DFT results

With PET-OMAD-S (machine-learned potential), we obtain for tetragonal Ru2AlSn [P4/mmm] a polycrystalline transverse sound velocity of 3.175 km s⁻¹ and a Debye temperature Θ_D from the average sound velocity of 430.2 K.
With DFT-PBEsol, we obtain for orthorhombic YRhPtAu [Pmmm] a polycrystalline transverse sound velocity of 2.291 km s⁻¹ and a Debye temperature Θ_D from the average sound velocity of 296.8 K.
With hybrid DFT (HSE06), we obtain for tetragonal CoPtNi2 [P4/mmm] (remark: doubtful: it relaxed to a cell whose proportions differ from the given one's by over 8%) a polycrystalline transverse sound velocity of 2.514 km s⁻¹ and a Debye temperature Θ_D from the average sound velocity of 357.1 K.
With DFT-PBEsol, we obtain for monoclinic Cs2Be2BrCl5 [Cm] a polycrystalline transverse sound velocity of 1.300 km s⁻¹ and a Debye temperature Θ_D from the average sound velocity of 141.1 K.
Calculations on monoclinic Y3ScGe4 [Cm] with SevenNet-0 (machine-learned potential) yield a polycrystalline transverse sound velocity of 1.962 km s⁻¹ and a Debye temperature Θ_D from the average sound velocity of 234.5 K.
With DFT (LDA), we obtain for InAl3As2Sb2 [R3m] a polycrystalline transverse sound velocity of 2.686 km s⁻¹ and a Debye temperature Θ_D from the average sound velocity of 298.0 K.
With SevenNet-0 (machine-learned potential), we obtain for NbV3O10 [P1] a polycrystalline transverse sound velocity of 1.636 km s⁻¹ and a Debye temperature Θ_D from the average sound velocity of 199.6 K.
With DFT-PBEsol, we obtain for triclinic LiInSnTe3Se [P1] a polycrystalline transverse sound velocity of 1.524 km s⁻¹ and a Debye temperature Θ_D from the average sound velocity of 159.4 K.
With PET-OMat-S (machine-learned potential), we obtain for MgCd5Pt4Au2 [I4/mmm] a polycrystalline transverse sound velocity of 1.636 km s⁻¹ and a Debye temperature Θ_D from the average sound velocity of 209.6 K.
Calculations on tetragonal Cu3Sc3SiSe8 [P-4] with DFT-PBEsol (remark: doubtful: two programs disagree under PBEsol) yield a polycrystalline transverse sound velocity of 1.050 km s⁻¹ and a Debye temperature Θ_D from the average sound velocity of 123.8 K.
Calculations on tetragonal Ba4Ga4Al3Si [I-42m] with MACE-MPA-0 (machine-learned potential) yield a polycrystalline transverse sound velocity of 1.940 km s⁻¹ and a Debye temperature Θ_D from the average sound velocity of 210.4 K.
With hybrid DFT (HSE06), we obtain for triclinic LaIn2AuO6 [P-1] a polycrystalline transverse sound velocity of 2.605 km s⁻¹ and a Debye temperature Θ_D from the average sound velocity of 362.1 K.
Calculations on Ta4NbMo7 [I4/mmm] with DFT-PBEsol yield a polycrystalline transverse sound velocity of 2.826 km s⁻¹ and a Debye temperature Θ_D from the average sound velocity of 372.9 K.
Calculations on tetragonal Al5NP4 [I-4] with DFT-PBEsol yield a polycrystalline transverse sound velocity of 4.561 km s⁻¹ and a Debye temperature Θ_D from the average sound velocity of 578.6 K.
With DFT-PBEsol, we obtain for cubic Sc4Pt4Bi3Sb [P-43m] a polycrystalline transverse sound velocity of 2.146 km s⁻¹ and a Debye temperature Θ_D from the average sound velocity of 255.0 K.
With DFT-PBEsol, we obtain for tetragonal Na4SeS [P4/mmm] a polycrystalline transverse sound velocity of 2.697 km s⁻¹ and a Debye temperature Θ_D from the average sound velocity of 308.0 K.